* AgCs5O2Te (space group P4/mmm): PET-OMat-S (machine-learned potential) mean atomic volume 40.8 Å³ per atom